Task: estimate the LDA result for Mn substituting for Nb (site 2 of 2) in NbS3-I [P-1] (1 in 8).
Answer: net spin moment of the cell 4 μB and largest spin moment on one atom 3.666 μB

Q: What does PBEsol+SOC give for Te substituting for Br in Fr4ClBr3 [Pm-3m] (1 in 12)?
A: The net spin moment of the cell is 0.925 μB, the largest spin moment on one atom is 0.359 μB and the largest orbital moment on one atom, in size is 0.241 μB.

Q: What does PBEsol+U give for H substituting for O (next to 1 Fe and 1 Hf) in PbFe2HfO6 [Amm2] (16.7% H) (remark: not the ground state)?
A: The net spin moment of the cell is 9 μB and the largest spin moment on one atom is 4.222 μB.

Task: estimate the HSEsol result for Mn substituting for Fe in NbFeSe2 [P21/c] (1 in 8).
Answer: net spin moment of the cell 15.47 μB and largest spin moment on one atom 3.629 μB

Q: What does r²SCAN+D3(BJ) give for Ag substituting for Si in beta-Y2Si2O7 [C2/m] (1 in 6)?
A: The net spin moment of the cell is 1 μB and the largest spin moment on one atom is 0.322 μB.

Task: estimate the BEEF-vdW result for substitutional In on the Ti site in Ba₂ZrTiO₆ [Fm3̄m] (1/4 substitution) (remark: doubtful).
Answer: net spin moment of the cell 0.345 μB and largest spin moment on one atom 0.027 μB

Task: estimate the r²SCAN result for a neutral Cr antisite on the Mn site in MnCr₂Se₄ [Fd3̄m] (28-site supercell).
Answer: net spin moment of the cell 43 μB and largest spin moment on one atom 4.322 μB

Task: estimate the HSE06 result for substitutional Sn on the As site in Sr₃As₂ [C2/m] (1/14 substitution).
Answer: net spin moment of the cell 1 μB and largest spin moment on one atom 0.505 μB